{"compound": "Mg1 Pd8(100) surface", "space_group": "I4/mmm, no. 139", "system": "16.5 Å thick", "method": "PET-OMAD-S (machine-learned potential)", "surface energy [J m⁻²]": 1.92}
{"compound": "Sc2AuAl3", "space_group": "P63/mmc", "system": "(10-10) surface, 9.3 Å film", "method": "PBEsol", "surface energy [J m⁻²]": 1.45}
{"compound": "Al3 Cu2 Rh1(11-20) surface", "space_group": "P-3m1, no. 164", "system": "6.3 Å thick", "method": "SOGGA", "remark": "doubtful: it includes the strain energy of another functional's geometry", "surface energy [J m⁻²]": 1.64}
{"compound": "AgGaO2", "space_group": "Pna21", "system": "(010) surface, 10.6 Å film", "method": "PBEsol", "surface energy [J m⁻²]": 1.05}
{"compound": "Au2 La2 Ni1(010) surface", "space_group": "C2/m, no. 12", "system": "8.0 Å thick", "method": "r²SCAN+rVV10", "surface energy [J m⁻²]": 1.31}
{"compound": "Ge2 Nb2 Ta1(101) surface", "space_group": "P4/mbm, no. 127", "system": "9.4 Å thick", "method": "rev-vdW-DF2", "remark": "doubtful: it includes the strain energy of another functional's geometry", "surface energy [J m⁻²]": 2.19}
{"compound": "Cu2 F8 Zr1(101) surface", "space_group": "I422, no. 97", "system": "9.4 Å thick", "method": "PBEsol", "surface energy [J m⁻²]": 0.41}
{"compound": "Au1 Pd4(001) surface", "space_group": "Immm, no. 71", "system": "6.9 Å thick", "method": "HSE06", "remark": "doubtful: it includes the strain energy of another functional's geometry", "surface energy [J m⁻²]": 1.58}
{"compound": "Co1 Ni3 Pt1(11-20) surface", "space_group": "R3m, no. 160", "system": "3.9 Å thick", "method": "PET-OMat-S (machine-learned potential)", "surface energy [J m⁻²]": 2.20}
{"compound": "Al1 Co1 Ti2(11-20) surface", "space_group": "R3m, no. 160", "system": "8.5 Å thick", "method": "EAM (force field)", "surface energy [J m⁻²]": 1.42}
{"compound": "Ni2 Sb1 Zr2(100) surface", "space_group": "P4/mbm, no. 127", "system": "10.2 Å thick", "method": "PBEsol", "surface energy [J m⁻²]": 1.86}
{"compound": "Co1 Ge1 Nb1(010) surface", "space_group": "Pnma, no. 62", "system": "7.4 Å thick", "method": "PBEsol", "surface energy [J m⁻²]": 2.77}
{"compound": "Ti5Nb2", "space_group": "C2/c", "system": "(001) surface, 5.4 Å film", "method": "MACE-MPA-0 (machine-learned potential)", "remark": "doubtful: the cells may differ in a second way, such as a distortion that only some of them made, so their differences needn't come from the stated change", "surface energy [J m⁻²]": 1.89}
{"compound": "In5 La4 Y1(110) surface", "space_group": "P4/mmm, no. 123", "system": "10.8 Å thick", "method": "r2SCAN", "surface energy [J m⁻²]": 0.83}
{"compound": "La1 O1 Se2 Te1(100) surface", "space_group": "P4/nmm, no. 129", "system": "6.2 Å thick", "method": "BEEF-vdW", "remark": "doubtful: it includes the strain energy of another functional's geometry", "surface energy [J m⁻²]": 0.57}
{"compound": "Cs1 Sb1 Sn1(11-20) surface", "space_group": "P63mc, no. 186", "system": "9.0 Å thick", "method": "HSE06", "surface energy [J m⁻²]": 0.32}
{"compound": "Co2 Fe2 Ni1(11-20) surface", "space_group": "R3m, no. 160", "system": "4.9 Å thick", "method": "HSE12s", "remark": "doubtful: it includes the strain energy of another functional's geometry", "surface energy [J m⁻²]": 1.58}
{"compound": "Mg3S2Se", "space_group": "Immm", "system": "(010) surface, 7.9 Å film", "method": "r²SCAN+D4", "remark": "doubtful: it includes the strain energy of another functional's geometry", "surface energy [J m⁻²]": 0.58}
{"compound": "O5 Ru1 W1(110) surface", "space_group": "Pmma, no. 51", "system": "4.0 Å thick", "method": "PBEsol", "surface energy [J m⁻²]": 1.41}
{"compound": "Pb3 Se1 Te2(010) surface", "space_group": "Pmmn, no. 59", "system": "12.7 Å thick", "method": "PBEsol", "surface energy [J m⁻²]": 0.20}
{"compound": "B1 Bi1 S4 Sr1(001) surface", "space_group": "C2/m, no. 12", "system": "14.6 Å thick", "method": "WC", "remark": "doubtful: it includes the strain energy of another functional's geometry", "surface energy [J m⁻²]": 0.16}
{"compound": "Ir1 Ni4 Sc5(101) surface", "space_group": "P4/mmm, no. 123", "system": "9.2 Å thick", "method": "HSE06", "remark": "doubtful: it includes the strain energy of another functional's geometry", "surface energy [J m⁻²]": 1.91}
{"compound": "Bi2 Li4 Sr1(10-10) surface", "space_group": "R-3m, no. 166", "system": "6.9 Å thick", "method": "LDA", "remark": "doubtful: it includes the strain energy of another functional's geometry", "surface energy [J m⁻²]": 0.81}
{"compound": "TiMo4", "space_group": "R-3m", "system": "(0001) surface, 4.5 Å film", "method": "HSE06", "remark": "doubtful: it includes the strain energy of another functional's geometry", "surface energy [J m⁻²]": 3.08}